crystal & functional & result \\
\hline
Al(N(CH3)2)3 adsorbed on Al-terminated D023-ZrAl3(110) & rev-vdW-DF2 & ΔE$_{ZPE}$,ads 0.04 eV; q$_{Bader}$(ads) -0.96 e; work function change upon adsorption at one adsorbate per 2.45 nm² -0.38 eV; ω$_{max}$ of the adsorbate (harmonic) 3012 cm^-1 \\
CH3CHCHC(CH3)O adsorbed on Al/Cu-terminated η2-CuAl(001) (axes b < c < a) & rev-vdW-DF2 & ΔE$_{ZPE}$,ads 0.02 eV; q$_{Bader}$(ads) -1.55 e; work function change upon adsorption at one adsorbate per 1.23 nm² -0.19 eV; ω$_{max}$ of the adsorbate (harmonic) 3032 cm^-1 \\
CH$_{3}$C(CH$_{2}$)OH(ads) on RuAl(110) with Al/Ru termination & rev-vdW-DF2 & ΔE$_{ZPE}$,ads -0.03 eV; q$_{Bader}$(ads) -0.56 e; work function change upon adsorption at one adsorbate per 1.01 nm² -0.62 eV; ω$_{max}$ of the adsorbate (harmonic) 3428 cm^-1 \\